Calculated properties

Compound & Case & Functional & Remark & Result \\
\hline
an interstitial O2 molecule in amorphous InGaZnO4 of low density (5.53 g/cm³) & at a site beside a void where it rests at charge 0 as a triplet O2 molecule, with O bonded to no metal, and O bonded to no metal & DD-PBE0 & a learned potential made the glass; not checked against measurements, and a related check on crystals missed; one site in one model; includes a lasting rearrangement of the glass & effective two-electron correlation energy (U_eff) 0.80 eV \\
regular C-C bond site near the 4H-SiC/SiO2 interface (polar (0001)/(000-1) faces, model 4) & 1.1 Å into the 4H-SiC from interface 1, the Si face, (0001), of 4H-SiC against SiO2, at a site bonded to 1 C + 3 Si & HSE06 & one site in one model; the defect moves or rebonds away from this site; this method missed its lab check & effective U for charge state +1 -1.96 eV; effective U for charge state 0 5.24 eV \\